silicon (100) surface (2×1) whose dimers each carry one hydrogen atom and one OH group, with all the groups on the same side of the row, C atom (bonded to 3 H and In; one of 3 alike) of intact adsorbed InMe3, 0.85 nm⁻² coverage | r²SCAN+rVV10 | d_C-H: 1.09 Å | d_C-In: 2.18 Å | z coordinate relative to the highest non-hydrogen atom of the slab without adsorbate: 1.1 Å
amorphous SiO2 with a surface Si-CH3 density of 4.1 nm⁻², C atom (in a molecule with no bond to the surface; bonded to H and 2 N) of intact adsorbed imidazole, 0.69 nm⁻² coverage | r²SCAN+rVV10 (remark: one small patch, and a learned potential made the glass) | d_C-H: 1.08 Å | shortest C–N bond: 1.31 Å | largest bonded C–N distance: 1.36 Å | z coordinate relative to the highest non-hydrogen atom of the slab without adsorbate: -1.7 Å
monoclinic hafnium(IV) oxide, H(i)-C(O) associate, C1-symmetric defect at the 4-fold O site, q = -1 | HSE06 at r²SCAN's lattice | length of the defect's C-H bond: 1.107 Å
a-Al2O3 with F coverage of 7.2 nm⁻², C atom (bonded to 2 H, C and Al; one of 2 alike) of intact adsorbed AlEt3, 0.90 nm⁻² coverage | r²SCAN+rVV10 (remark: one small patch, and a learned potential made the glass; the surface is metastable, as it has a lower form; partly dissociated, with a bond stretched by over 18%; a bond of the surface opens) | d_C-H: 1.10 Å | carbon–carbon bond length: 1.54 Å | d_C-Al: 1.95 Å | z coordinate relative to the highest non-hydrogen atom of the slab without adsorbate: 1.2 Å
bare Ru(0001) slab, C atom (bonded to H, 2 C and Hf; one of 9 alike) of intact adsorbed HfCp2Cl2, 0.99 nm⁻² coverage | r²SCAN+rVV10 (remark: at best metastable, as a reacted form is lower) | d_C-H: 1.08 Å | smallest bond length d(C–C): 1.40 Å | d_max(C–C): 1.42 Å | d_C-Hf: 2.57 Å | z coordinate relative to the highest non-hydrogen atom of the slab without adsorbate: 3.3 Å
Mo(110) surface with a 1/2 ML (2×1) oxygen overlayer in threefold sites, C atom (bonded to H and 2 C; one of 5 alike) of intact adsorbed PhSH, 0.89 nm⁻² coverage | r²SCAN+rVV10 | d_C-H: 1.08 Å | carbon–carbon bond length: 1.39 Å | z coordinate relative to the highest non-hydrogen atom of the slab without adsorbate: 2.5 Å
bare RuAl(110), C atom (in C4H4S; bonded to H and 2 C, and to Ru of the surface) of reacted thiophene (rearranged), coverage 1.00 per nm² | r²SCAN+rVV10 (remark: other products may be lower) | d_C-H: 1.09 Å | carbon–carbon bond length: 1.44 Å | r(C_ads–Ru_surf): 2.14 Å | z coordinate relative to the highest non-hydrogen atom of the slab without adsorbate: 2.2 Å
InGaZnO4 (amorphous, 6.9 surface OH per nm²), C atom (in C4H10Al; bonded to 2 H, C and Al; C-C 1.54 Å, C-Al 2.01 Å) of reacted AlEt3 (split into C4H10Al (on O) and C2H5 (on Ga)), 0.86 nm⁻² coverage | r²SCAN+rVV10 (remark: one small patch, and a learned potential made the glass; the surface is metastable, as it has a lower form; other products may be lower) | d_C-H: 1.10 Å | z coordinate relative to the highest non-hydrogen atom of the slab without adsorbate: -0.9 Å
bare Ir(111) slab, C atom (in C6H14NSi; bonded to H, N and 2 C; one of 2 alike) of reacted SiH3(NiPr2) (split into C6H14NSi (on Ir) and 3 × H (on Ir)), 0.98 nm⁻² coverage | r²SCAN+rVV10 (remark: other products may be lower) | d_C-H: 1.09 Å | d_C-N: 1.48 Å | carbon–carbon bond length: 1.53 Å | z coordinate relative to the highest non-hydrogen atom of the slab without adsorbate: 4.4 Å
AlN(0001) with 75% NH2 and 25% NH3 on the top-layer Al sites, C atom (in CHF2; bonded to H and 2 F, and to N of the surface) of reacted CF2 (turned into CHF2 (with H from the slab, on N)), 1.00 nm⁻² coverage | r²SCAN+rVV10 (remark: the slab has an unscreened polarization field; other products may be lower) | d_C-H: 1.08 Å | shortest C–F bond: 1.41 Å | largest bonded C–F distance: 1.43 Å | r(C_ads–N_surf): 1.36 Å | z coordinate relative to the highest non-hydrogen atom of the slab without adsorbate: 1.3 Å